Simulation summary

Crystal  Space group  Functional  Electronic permittivity by r2SCAN
tetragonal Ca<sub>3</sub>BN<sub>3</sub>  P4/mmm  r²SCAN  4.89